DFT results

formula; symmetry; system; theory; result
MnGaGe; P4/nmm, No. 129; (111) slab; RPBE; adsorption energy of O by RPBE -0.384 eV
wurtzite ZnO; P63mc; Au on Zn's site; the study of a defect (r2SCAN, along one configuration coordinate); width of the defect's emission band at half its height, at 300 K 0.41 eV
V8C7; P4332; interstitial H; DFT-r2SCAN; "binding energy of one added H atom 0.03 eV; volume that one added H atom takes up 0.1 Å³; change of the cell's net moment with one H atom added 0.00 μB"
perovskite ScCrO3; -; -; r2SCAN+U+rVV10; "shear modulus 109 GPa; Young's modulus 280 GPa"
A15 Ta3Sb; -; (100) slab; r2SCAN+rVV10; surface energy 2.67 J/m²
Hf2ZrGe2; Cmmm, No. 65; -; DFT-r2SCAN; bulk modulus 138 GPa
Mg2OsCu3; R-3m, No. 166; (11-20) slab; DFT-r2SCAN; work function 4.38 eV
Na2MnSnO4; P2/m, No. 10; ion: H, by: interstitial, directions: 1; a search for hops corrected in HSE06 (with a learned potential, which alone relaxed some or all structures); migration barrier for interstitial H along the easiest path, by HSE06 0.36 eV